DFT results

Formula; Space group; System; experimental value; Method; Calculated VBM–CBM gap [eV]
Ca3Ga2P4; C2/c; -; -; r2SCAN; 1.31
orthorhombic AuSn; Pnma, No. 62; (001) face, slab thickness = 8.3 Å; bulk AuSn (B8_1, P63/mmc): band gap = 0 eV (a metal, no gap); HSE06; 0.00
orthorhombic CoPS (cobalt phosphosulphide); Pca2_1, No. 29; (100) face, slab thickness = 10.7 Å; bulk CoPS (pyrite-type derivative, tetragonal): band gap = 0.4 eV (298 K); HSE12s; 1.24
TiNb5Mo6; Immm; (001) surface, 6.8 Å film; -; HSE06; 0.00
trigonal MgCdZn2Te4; P3m1, No. 156; (11-20) face, slab thickness = 11.0 Å; -; HSE06; 2.70
orthorhombic Hf2ZrCoCu2Al3; Amm2, No. 38; (010) face, slab thickness = 11.1 Å; -; HSE12s; 0.00
orthorhombic SnS (stannous sulfide); P2_12_12_1, No. 19; (010) face, slab thickness = 8.9 Å; bulk SnS (orthorhombic, Pnma): band gap = 1.08 eV (single crystal, 300 K, indirect, optical absorption); HSE06; 1.65
RuB (ruthenium monoboride); -; (10-10) surface slab, ~12 Å thick; -; HSEsol; 0.00
tetragonal Fe4Pt; I4/m, No. 87; (110) face, slab thickness = 4.6 Å; -; PBEsol+DMFT; 0.00
orthorhombic Pb5STe3Se; Imm2, No. 44; -; -; BLYP; 0.84
trigonal CsCaSbBr6; P312, No. 149; (11-20) face, slab thickness = 3.7 Å; -; PBEsol; 2.31
tetragonal GdMn2Si2; I4/mmm, No. 139; (100) face, slab thickness = 3.9 Å; -; HSE03; 0.00
tetragonal Pt4NiCu4; I4/mmm, No. 139; (001) face, slab thickness = 7.3 Å; -; HSE06; 0.00
cubic Pd2AgSn; Fm-3m, No. 225; -; -; HSE12; 0.00
tetragonal LaPt3Sb; I4mm, No. 107; (100) face, slab thickness = 12.5 Å; -; HSE06; 0.00
LiCaAs; -; (001) surface slab, approximately 8 Å thick, with Sr on the outermost Ca sites; -; SOGGA; 0.42
trigonal ZrNb3Al2C2; P3m1, No. 156; (11-20) face, slab thickness = 6.3 Å; -; optB88-vdW; 0.00
hexagonal WPt3; P6_3/mmc, No. 194; (10-10) face, slab thickness = 9.5 Å; -; r2SCAN+D3(BJ)+SOC; 0.00
tetragonal LaSc2Ni; P4/mmm, No. 123; (110) face, slab thickness = 4.6 Å; -; HSE06; 0.00
monoclinic HgSnS; P2_1/m, No. 11; -; -; PBEsol+D3; 0.00
monoclinic GeSbSe; C2/m, No. 12; two-dimensional crystal, 2-layer stack; -; vdW-DF3-opt1; 0.19
tetragonal Pt4Ni5; I4/mmm, No. 139; (100) face, slab thickness = 11.7 Å; -; PBEsol+DMFT; 0.00
orthorhombic Au2Zn2Al; Cmc2_1, No. 36; (010) face, slab thickness = 13.7 Å; -; HSE06; 0.00
TaSn2S3Te3; Cm; -; -; HSE06+D3(BJ); 0.00